RbK4AgAs2 (#166) by MACE-MPA-0 (machine-learned potential) -> elastic constant C44 3.76 GPa, Poisson's ratio (Hill average) 0.313, longitudinal speed of sound in a polycrystal 2.851 km/s, transverse speed of sound in a polycrystal 1.489 km/s, elastic Debye temperature 153.6 K
selenium monosulfide (P1, triclinic), +1% (001) biaxial strain by rMGGAC -> electron effective mass 0.93 electron masses
Cr2BiTe6 (P-31m) by DFT (LDA) -> calculated band gap 0.0 eV
HfOSe (P4/nmm), -1.5% biaxial strain in the (110) plane by DFT-r2SCAN -> calculated smallest direct gap 1.239 eV